First-principles data

At the r²SCAN+rVV10 level, Y-doped m-HfO$_2$ (P21/c), 6.25 cat% Y, with 1.56% compensating O vacancies (on a (001) polar-phase template at -3% epitaxial strain, in its own energetically favored orientation, one Hf$_{30}$Y$_2$O$_{63}$ quasirandom configuration) shows a mean BEC of Y of 3.97 e, a mean BEC of Hf of 5.12 e and a mean BEC of O of -2.56 e. At the r²SCAN+rVV10 level, P42/nmc-phase ZrO$_2$ whose cation sites are 6.25% Y and whose O sites are 1.56% vacant, the vacancies compensating the dopant (on a (001) polar-phase template at +1% epitaxial strain, in its own energetically favored orientation, one Zr$_{30}$Y$_2$O$_{63}$ quasirandom configuration) shows a mean BEC of Y of 3.99 e, a mean BEC of Zr of 5.37 e and a mean BEC of O of -2.68 e.